First-principles data

DFT-r2SCAN predicts that a gold-on-cobalt substitution in Al4Ni3Co [P4/mmm] (1 in every 8 substituted) has a density of states within about 0.4 eV of the Fermi level of 0.381 states/eV per atom, a spin polarisation near the Fermi level of -3.59 %, a net spin moment of the cell of 8.971 μB and a largest spin moment on one atom of 1.244 μB. B1WC predicts that W3La2O12 [C2/c] has an onset of strong absorption (10 per μm) of 5.426 eV, a reflectance at 589 nm of 11.55 %, a refractive index at 589 nm of 2.030, an extinction coefficient at 589 nm of 0.000, a refractive index at 193 nm of 2.669 and an extinction coefficient at 193 nm of 0.950. DFT-PBEsol predicts that an Al3In2P4Sb(010) slab [Cm] (8.2 Å thin film) has a surface energy of 0.72 J/m2. DFT (LDA) gives the (10-10) surface plane of kotulskite (PdTe) [P63/mmc] (3.6 Å thin film) a work function of 4.85 eV. DFT-r2SCAN gives a neutral yttrium-on-gold antisite defect (site 2 of 2) in Au2PtY [I-4m2] (36-atom supercell, elemental reference states) a defect formation energy of -0.22 eV. DFT (LDA) gives Bi substituting for Se in CsPSSe2 [Immm] (1 in 16) (remark: doubtful) a theoretical widest gap near the Fermi level of 0.308 eV. HSE06+D3 gives a sheet of Ga2InTe2Se [Cm] (N = 2 layers) a cleavage energy of 0.19 J/m2. DFT-HSE06 predicts that a sulfur-on-tellurium substitution in CuSc6Te2 [P-62m] (1 in every 6 substituted) has a density of states within about 0.4 eV of the Fermi level of 0.704 states/eV per atom. DFT-r2SCAN predicts that the (110) surface of SrLa4Ag5 [P4/mmm] (5.3 Å film) has a density of states within about 0.2 eV of the Fermi level of 1.180 states/eV per atom. DFT-r2SCAN gives AgPt4 [C2/m] a density of states within about 0.4 eV of the Fermi level of 1.132 states/eV per atom, a shear modulus (Hill average) of 57.96 GPa, a Young's modulus (Hill average) of 160.3 GPa, a Poisson's ratio (Hill average) of 0.383, a longitudinal speed of sound in a polycrystal of 4.020 km/s and a transverse speed of sound in a polycrystal of 1.749 km/s. DFT-PBEsol predicts that the (001) surface of K4InBr5 [I4/m] (9.8 Å film) has a theoretical band gap of 3.10 eV. DFT-PBEsol predicts that SrNiTeO6 [P312] has a lattice constant a of 5.019 Å and a lattice constant c of 5.420 Å. optB86b-vdW gives a MnMoV2(110) slab [Fm-3m] (10.4 Å thin film) (remark: doubtful: it includes the strain energy of another functional's geometry) a surface energy of 3.23 J/m2. DFT-PBEsol gives a tin-on-antimony substitution in La4SbSe3 [I4/mmm] (1 in every 5 substituted) a density of states within about 0.4 eV of the Fermi level of 0.548 states/eV per atom. optB88-vdW gives W3TaS7Se [Cm] a density of states within about 0.4 eV of the Fermi level of 0.273 states/eV per atom. DFT-HSE06 gives the (110) surface of Sc3HfCu2 [P4/mmm] (4.5 Å film) a density of states within about 0.2 eV of the Fermi level of 0.829 states/eV per atom. optB86b-vdW predicts that a calcium-on-magnesium substitution in InIr2Mg [Fm-3m] (1 in every 8 substituted) (remark: doubtful: it includes the strain energy of another functional's geometry) has a substitution energy of 0.54 eV. DFT-PBEsol gives a copper-on-magnesium substitution (12-fold site) in Mg2Si [Pnma] (1 in every 16 substituted) a substitution energy of 0.22 eV. DFT-r2SCAN predicts that the neutral iridium vacancy in Al4NiRh2Ir [R-3m] (32-site supercell) has a mean outward shift of the defect site's first shell of neighbours of -0.084 Å and a largest shift of a host atom of 0.090 Å. DFT-r2SCAN predicts that the neutral nickel vacancy (11-fold site) in Ni7Fe2 [P-62m] (27-site supercell) has a density of states within about 0.4 eV of the Fermi level of 0.892 states/eV per atom, a spin polarisation near the Fermi level of -66.94 %, a net spin moment of the cell of 30.77 μB and a largest spin moment on one atom of 3.022 μB. r2SCAN+SOC predicts that a CeSi2(110) slab [I41/amd] (10.0 Å thin film) (remark: doubtful: the average over energy may be far from the value at the Fermi level itself, and can even change the other way) has a density of states within about 0.2 eV of the Fermi level of 1.946 states/eV per atom. OFR2 predicts that a neutral Pd-on-Zr antisite (12-fold site) in Zr6PdTe2 [P31m] (27-atom cell) has a density of states within about 0.4 eV of the Fermi level of 0.717 states/eV per atom. SevenNet-0 (machine-learned potential) gives WCa2O5 [C2] (remark: doubtful: it relaxed to a cell whose proportions differ from the given one's by over 8%) a lowest optical phonon at the zone centre (negative if imaginary) of 134.7 cm⁻¹. DFT-PBEsol gives P substituting for S in Cd2OS [I-42d] (25% P) (remark: doubtful: the moment doesn't fit the electron count, so bands are partly filled on this k-mesh) a net spin moment of the cell of 0.832 μB and a largest spin moment on one atom of 0.203 μB. vdW-DF-C09 predicts that the (110) surface of Zr4Mn [I4/m] (11.0 Å film) has a density of states within about 0.2 eV of the Fermi level of 1.156 states/eV per atom. r2SCAN+rVV10 gives Cr substituting for Pb in alpha-PbO2 [Pbcn] (1 in 8) a substitution energy of -2.26 eV. DFT-r2SCAN predicts that a neutral Sb vacancy in Nb3Sb [Pm-3n] (32-atom cell) has a mean outward shift of the defect site's first shell of neighbours of -0.020 Å and a largest shift of a host atom of 0.023 Å. r2SCAN+D3(BJ) gives Sn2CuAs3 [Cc] a volume of 25.1 Å³/atom. DFT-PBEsol gives the neutral aluminum vacancy (2-fold site) in Al5Rh [I4/mcm] (48-site supercell) a density of states within about 0.4 eV of the Fermi level of 0.374 states/eV per atom. DFT-r2SCAN predicts that a gold-on-zinc substitution (next to 5 Ir, 1 Sr and 4 Zn) in Zn7Ir5Sr [C2] (1 in every 14 substituted) has a density of states within about 0.4 eV of the Fermi level of 0.559 states/eV per atom. DFT-PBEsol predicts that CuAgCo2 [I4/mmm] has a density of states within about 0.4 eV of the Fermi level of 1.134 states/eV per atom, a spin polarisation near the Fermi level of -73.18 % and a largest spin moment on one atom of 1.731 μB. DFT-PBEsol gives a (10-11) film of Ni2PdCo2 (ca. 9 Å thick, in the ordered crystal's own setting, outermost Pd sites occupied by Ru) a net moment of 1.07 μB/atom.